First-principles data

compound, space group, case, functional, remark, result, experiment
indium sesquioxide, "Pbca, No. 61", "+2.25% shear, axes [100] and [001]", DFT-r2SCAN, doubtful, m_h* (harmonic average over directions) 2.485 m0, -
Ga3B2N5, "I-4m2, No. 119", "+4.5% shear, axes [001] and [110]", DFT (LDA), -, m_h* (harmonic average over directions) 0.518 m0, -
BaSrTi2O6, P4/mmm, -, DFT-PBE, doubtful, m_h* (harmonic average over directions) 1.091 m0, -
Li2VNbO6, R-3, -, PBE+U, doubtful, m_h* (harmonic average over directions) 0.776 m0, -
SrGeMoO6, "P312, No. 149", -, DFT-r2SCAN, -, m_h* (harmonic average over directions) 2.560 m0, -
CdS, P63mc, on the lattice of CdSe, mBJ, -, m_h* (harmonic average over directions) 0.623 m0, unstrained CdS (P63mc): hole mass 0.8 m_e (density-of-states)
TiZrBa2O6, "P4/mmm, No. 123", "(001) biaxial strain, ε_∥ = -2.25%, ε_⊥ = 0", optB88-vdW, doubtful, m_h* (harmonic average over directions) 1.236 m0, -
TiAl2SrO6, "R32, No. 155", P = 6 GPa, GLLB-SC, -, m_h* (harmonic average over directions) 1.490 m0, -
Ga2SeS, -, atomically thin sheet, DFT-PBE, -, m_h* (harmonic average over directions) 3.115 m0, -
orthorhombic tridymite (silicon dioxide), "C2221, No. 20", -, DFT-PBE, doubtful, m_h* (harmonic average over directions) 2.442 m0, -
NaK2Cl3, "I4/mmm, No. 139", biaxially strained by -2% in the (001) plane, WC, -, m_h* (harmonic average over directions) 1.790 m0, -
Zn2MgO3, "Cmc21, No. 36", biaxially strained by +1.5% in the (001) plane, DFT-PBEsol, doubtful: the differences between the cells may be largely numerical noise or rounding, m_h* (harmonic average over directions) 0.735 m0, -
Al4As3P, "P3m1, No. 156", -, DFT-PBEsol, -, m_h* (harmonic average over directions) 0.308 m0; Voigt–Reuss–Hill shear modulus 39.39 GPa; VRH Young's modulus 100.7 GPa; elastic constant C11 134.0 GPa; elastic constant C12 53.06 GPa, -
zinc-blende ZnO, -, -, DFT (LDA), -, m_h* (harmonic average over directions) 0.355 m0, "ZnO (wurtzite, P63mc): hole mass 0.59 m_e (single value)"
cubic perovskite lanthanum aluminum oxide, -, uniaxial strain ∥ [110]: +3%, r²SCAN+D3(BJ), -, "m_h* (harmonic average over directions) 0.925 m0; strain energy 10.65 meV atom⁻¹; σ (uniaxial, tension positive) 10.33 GPa", -
antifluorite Mg2Sn, Fm-3m, at 4.5 GPa, DFT-r2SCAN, -, m_h* (harmonic average over directions) 0.198 m0; melting point 1021 K, "Mg2Sn (CaF2 type, Fm-3m) at ambient pressure: hole mass 1.3 m_e (two degenerate upper valence bands, single value); Mg2Sn (Fm-3m) at ambient pressure: melting point 795 °C"